{"formula": "orthorhombic NpSiH", "sg": "Cmcm, No. 63", "xc": "r²SCAN", "partial DOS of Np 6d states at EF per eV and Np atom": 0.18, "partial DOS of Np 5f states at EF per eV and Np atom": 0.34, "partial DOS of Si 3p states at EF per eV and Si atom": 0.095, "partial DOS of H 1s states at EF per eV and H atom": 0.009}
{"formula": "tetragonal Zn8Ni4Hf", "sg": "I4/mmm, No. 139", "xc": "r²SCAN", "partial DOS of Hf 5d states at EF per eV and Hf atom": 1.66, "partial DOS of Ni 3d states at EF per eV and Ni atom": 0.58, "partial DOS of Zn 3d states at EF per eV and Zn atom": 0.014}
{"formula": "monoclinic La6AsTe3S2", "sg": "C2/m, No. 12", "xc": "r2SCAN+rVV10", "partial DOS of La 5d states at EF per eV and La atom": 0.59, "partial DOS of La 4f states at EF per eV and La atom": 0.11, "partial DOS of As 4s states at EF per eV and As atom": 0.003, "partial DOS of As 4p states at EF per eV and As atom": 0.058, "partial DOS of Te 5s states at EF per eV and Te atom": 0.002, "partial DOS of Te 5p states at EF per eV and Te atom": 0.061}
{"formula": "orthorhombic Pt5Ti3", "sg": "Ibam, No. 72", "xc": "r²SCAN", "partial DOS of Ti 3d states at EF per eV and Ti atom": 0.91, "partial DOS of Pt 5d states at EF per eV and Pt atom": 0.20}